Calculated properties

| Crystal | Symmetry | Functional | Result |
|---|---|---|---|
| alpha-NaFeO2-type SrHfN2 | R-3m | r2SCAN | principal EFG component V_zz at N 0.00 10²¹ V/m²; asymmetry parameter of the electric field gradient at the nitrogen site 0.00; ¹⁴N nuclear quadrupole coupling constant 0.000 MHz |
| γ-nitrogen (N) | - | r2SCAN | principal EFG component V_zz at N -11.27 10²¹ V/m²; asymmetry parameter of the electric field gradient at the nitrogen site 0.00; highest ¹⁴N NQR frequency 4.177 MHz |